{"compound": "F-43m CdTe (110) with a Fm-3m SrTe (100) overlayer, lattice match 2", "method": "r2SCAN+rVV10", "interface separation energy [J/m2]": 0.259, "minimum distance across the interface d_min [Å]": 3.06, "potential step due to the interface dipole [eV]": -0.777}
{"compound": "Ta2Ba3O8", "space_group": "R-3m, No. 166", "method": "HSE", "calculated Eg^dir [eV]": 6.11}
{"compound": "P42/mnm SnO2 (110) with a Pmmn CrSBr (001) overlayer", "method": "r2SCAN+rVV10", "interface separation energy [J/m2]": 0.249, "minimum distance across the interface d_min [Å]": 3.05, "potential step due to the interface dipole [eV]": -0.0981}
{"compound": "P-3m1 SrMg2As2 (0001) with a Pnma ThSe2 (001) overlayer", "method": "r2SCAN+rVV10", "interface separation energy [J/m2]": 1.16, "minimum distance across the interface d_min [Å]": 2.54, "potential step due to the interface dipole [eV]": 0.785}
{"compound": "R-3m GaGeTe (0001) with an I-42m Zr3GeO8 (001) overlayer", "method": "r2SCAN+rVV10", "interface separation energy [J/m2]": 0.290, "minimum distance across the interface d_min [Å]": 3.41, "potential step due to the interface dipole [eV]": 0.0720}
{"compound": "Pm-3m HoHg(110) on Fm-3m TaN(100)", "method": "r2SCAN+rVV10", "interface separation energy [J/m2]": 2.34, "minimum distance across the interface d_min [Å]": 2.36, "contact potential difference V_CPD [eV]": 0.808}
{"compound": "Fm-3m Pb (111)/Pnnm InS (101) Schottky contact", "method": "r2SCAN+rVV10 with HSE06 band edges", "remark": "this method failed a lab check: a barrier's change between two metals on one substrate", "Schottky barrier height for electrons [eV]": 0.613, "Schottky barrier height for holes [eV]": 1.27}
{"compound": "P4/nmm Bi2OS2(001) on Fd-3m Si(100)", "method": "r2SCAN+rVV10", "minimum distance across the interface d_min [Å]": 2.12, "potential step due to the interface dipole [eV]": -0.869}
{"compound": "Ni(111) on YVO4(110) (zircon structure)", "method": "r2SCAN+rVV10", "interfacial separation [Å]": 1.49}
{"compound": "R-3m PdCoO2 (0001) with a Cmcm ScGe2 (021) overlayer", "method": "r2SCAN+rVV10", "interface separation energy [J/m2]": 4.39, "minimum distance across the interface d_min [Å]": 2.26, "contact potential difference V_CPD [eV]": 0.204}
{"compound": "Pm-3m YZn(100) on Fm-3m Pb(100), fit 4", "method": "r2SCAN+rVV10", "interface separation energy [J/m2]": 2.28, "minimum distance across the interface d_min [Å]": 3.29, "contact potential difference V_CPD [eV]": -0.726}
{"compound": "Pnma SrCaGe (100) with a Fm-3m Au (111) overlayer", "method": "r2SCAN+rVV10", "remark": "this method failed a lab check: work of separation", "interface separation energy [J/m2]": 1.87}
{"compound": "Fm-3m NaBr (100) deposited on P-3m1 CaMg2N2 (0001)", "method": "r2SCAN+rVV10 with HSE06 band edges", "VBM of NaBr relative to CaMg2N2 [eV]": -3.29, "CBM of NaBr relative to CaMg2N2 [eV]": -1.25}
{"compound": "F-43m ZnSe (110) deposited on I-42d CuGaS2 (101)", "method": "r2SCAN+rVV10 with HSE06 band edges", "VBM of ZnSe relative to CuGaS2 [eV]": -0.302, "CBM of ZnSe relative to CuGaS2 [eV]": -0.144}
{"compound": "P63/mmc VP (10-10)/P-4m2 AlGaAs2 (100) [zincblende (110)] Schottky contact", "method": "r2SCAN+rVV10 with HSE06 band edges", "remark": "this method failed a lab check: a barrier's change between two metals on one substrate", "Schottky barrier height for electrons [eV]": 0.990, "Schottky barrier height for holes [eV]": 0.760}
{"compound": "Fm-3m YP (100) with a P63/mmc Tl (10-10) overlayer", "method": "r2SCAN+rVV10", "interface separation energy [J/m2]": 0.734, "minimum distance across the interface d_min [Å]": 2.91, "contact potential difference V_CPD [eV]": -0.413}
{"compound": "C2/m Ga2O3 (100) with a Fdd2 Sr3P4 (110) overlayer", "method": "r2SCAN+rVV10", "interface separation energy [J/m2]": 0.721, "minimum distance across the interface d_min [Å]": 2.34, "potential step due to the interface dipole [eV]": -0.527}
{"compound": "Pnma Ni2Ge(001) on I4/mcm Ba3SiO5(112)", "method": "r2SCAN+rVV10 with HSE06 band edges", "remark": "this method failed a lab check: a barrier's change between two metals on one substrate", "Schottky barrier height for electrons [eV]": 3.76, "Schottky barrier height for holes [eV]": 1.18}
{"compound": "R-3c RhF3(01-12) on R-3c InBO3(10-11)", "method": "r2SCAN+rVV10 with HSE06 band edges", "VBM of RhF3 relative to InBO3 [eV]": 0.108, "CBM of RhF3 relative to InBO3 [eV]": -1.45}
{"compound": "Fm-3m Pd (111) with a C2/m CuAl (001) overlayer, lattice match 4", "method": "r2SCAN+rVV10", "interface separation energy [J/m2]": 4.01, "minimum distance across the interface d_min [Å]": 2.32, "contact potential difference V_CPD [eV]": -1.28}
{"compound": "SiO2 with a Ba overlayer", "method": "r2SCAN with HSE06 band edges", "remark": "a learned potential made the glass; doubtful", "Schottky barrier height for holes [eV]": 6.42}
{"compound": "Fm-3m Na2S (111) with a R-3c Al2O3 (01-12) overlayer, lattice match 2", "method": "r2SCAN+rVV10", "interface separation energy [J/m2]": 0.474, "minimum distance across the interface d_min [Å]": 2.29, "potential step due to the interface dipole [eV]": 1.61}
{"compound": "Sc4Pb2O", "space_group": "I4/mmm", "method": "r²SCAN", "D_calc [g/cm3]": 6.98, "energy relative to competing phases [meV/atom]": 62, "atomisation energy per atom [eV atom⁻¹]": 4.82, "DOS(EF) [per eV per atom]": 0.41}
{"compound": "I4/mmm Ca2ZnN2 (001) with an I4/m XeIF7 (110) overlayer, lattice match 2", "method": "r2SCAN+rVV10", "interface separation energy [J/m2]": 1.69, "minimum distance across the interface d_min [Å]": 2.28, "potential step due to the interface dipole [eV]": 6.84}
{"compound": "P-4m2 InGaAs2 (112) [zincblende (110)] with a Pm-3m BaSnO3 (110) overlayer, lattice match 3", "method": "r2SCAN+rVV10", "interface separation energy [J/m2]": 1.31, "minimum distance across the interface d_min [Å]": 1.93, "potential step due to the interface dipole [eV]": -0.582}
{"compound": "PbI2/WSe2 heterobilayer", "method": "r2SCAN+rVV10", "areal binding energy [meV/Å²]": 11.8, "interlayer spacing [Å]": 3.66, "interface dipole barrier [eV]": -0.0453}
{"compound": "KxAg1−xNbO3 (x = 0.5)/BiScO3, coherently strained to (001)-oriented BiScO3", "method": "a dielectric-dependent hybrid with spin–orbit coupling", "VBM of K0.5Ag0.5NbO3 relative to BiScO3 [eV]": -0.231, "calculated Eg(K0.5Ag0.5NbO3) [eV]": 2.71, "calculated Eg(BiScO3) [eV]": 3.49}
{"compound": "HfO2 with an OsSi3 overlayer", "method": "r2SCAN with HSE06 band edges", "remark": "a learned potential made the glass; doubtful", "Schottky barrier height for holes [eV]": 3.99}
{"compound": "P4mm BaTiO3(100) on P4mm PbTiO3(100)", "method": "r2SCAN+rVV10", "interface separation energy [J/m2]": 2.63, "minimum distance across the interface d_min [Å]": 1.99, "potential step due to the interface dipole [eV]": -3.20}
{"compound": "Fm-3m TiC (100) with an Im-3m Na (110) overlayer", "method": "r2SCAN+rVV10", "interface separation energy [J/m2]": 1.04, "minimum distance across the interface d_min [Å]": 2.54, "contact potential difference V_CPD [eV]": -1.67}
{"compound": "Im-3m W (100) with a Pm-3m MgPd (100) overlayer, lattice match 4", "method": "r2SCAN+rVV10", "interface separation energy [J/m2]": 5.00, "minimum distance across the interface d_min [Å]": 2.78, "contact potential difference V_CPD [eV]": 0.344}
{"compound": "P63mc ZnO (0001)A with a R3m ZrCl2 (0001) overlayer", "method": "r2SCAN+rVV10", "interface separation energy [J/m2]": 0.437, "minimum distance across the interface d_min [Å]": 3.22, "potential step due to the interface dipole [eV]": -0.495}